{"compound": "the reaction B2* → 2 B* on Al-terminated Al3Ti(110)", "method": "rev-vdW-DF2", "remark": "this method missed its lab check; the saddle has no imaginary mode on a rigid slab; a lower path, on which other bonds change too, may exist", "transition-state energy relative to the adsorbed reactant [eV]": 2.26}
{"compound": "hydroxylated (101) face of α-cristobalite SiO2 with 4.9 OH nm⁻² present as single silanols", "system": "gain peak (mostly the antisymmetric Si-O stretch of O bonded to two Si) in the infrared difference spectrum (after less before, reacting groups only, field normal to the surface, 20 cm-1 line width) of the step O-SiH3* + H2O → O-SiH2(OH)* + H2 (earlier: SiH3(NiPr2) binds at O-H and loses NiPr2 as HNiPr2), lateral cell size 1.6 nm²", "method": "r²SCAN+rVV10", "remark": "such values missed their lab check in r2SCAN+rVV10; the product may have lower forms", "ω_harm [cm-1]": 1178}
{"compound": "gaseous MgCl(NEt2)", "system": "name: chloro(diethylamido)magnesium", "method": "ωB97M-V//ωB97X-D3(BJ)", "remark": "not checked against measurements", "vertical ionization energy [eV]": 7.66, "adiabatic ionization energy [eV]": 7.40, "adiabatic electron affinity EA_ad [eV]": 0.44, "VDE of the anion [eV]": 1.37}
{"compound": "rutile TiO2 with 2 Ga for Ti and 1 O vacancy in 8 formula units", "system": "lowest arrangement found, (110) film clamped to the lattice of MoO2, space group P1, the ideal rutile cell's axes a ≤ b", "method": "PBEsol", "remark": "not checked against measurements; for one orientation of the dopants", "lattice constant a [Å]": 4.770, "lattice parameter b [Å]": 4.783, "lattice parameter c [Å]": 2.774, "V/Z [Å³]": 31.64, "max(abs(α − 90°), abs(β − 90°), abs(γ − 90°)) [deg]": 0.5}